## Sn6SiO8 (space group P63mc)
r2SCAN0 results
calculated bandgap: 3.61 eV

## rhombohedral CdPbSeTe (space group R3m), +1.6% uniaxial strain along [0001]
r2SCAN results
calculated bandgap: 0.35 eV

## trigonal CdCuGaO3 (space group P3m1)
AM05+U results
calculated bandgap: 0.00 eV

## cubic CaFeO6SrZr (space group F-43m)
PBEsol results
calculated bandgap: 0.00 eV

## orthorhombic Al5As4InP2 (space group Pmm2)
LDA results
calculated bandgap: 1.14 eV

## hexagonal Mo3ReS8 (space group P-6m2)
r2SCAN+D3(BJ)-ATM results
calculated bandgap: 0.00 eV

## monoclinic BaC2Cl2N2S2Sn (space group Pm), +0.8% biaxial strain in the (001) plane
PBE results
calculated bandgap: 2.55 eV

## tetragonal CuO (space group P42/mmc), +4.5% biaxial strain in the (100) plane
LDA results
calculated bandgap: 0.00 eV